Computed values

Formula  Space group  System  Method  Remark  Result
Ge3Bi2S6  R3m  -  r2SCAN  doubtful: it includes the strain energy of another functional's geometry  E_f -0.23 eV atom⁻¹
AlBNP  P3m1  -1% uniaxial strain parallel to [1-100]  r2SCAN  without LO-TO splitting  highest optical phonon frequency at Γ 837 cm^-1
FeNi5 intermetallic  P-62m  -  PBEsol+SOC  -  net magnetic moment μ 0.96 Bohr magnetons per atom
Sn4HfS6Se4  P3m1  under biaxial strain of +0.75% in the (0001) plane  r²SCAN+D3(BJ)  -  volume per atom 24.3 Å^3/atom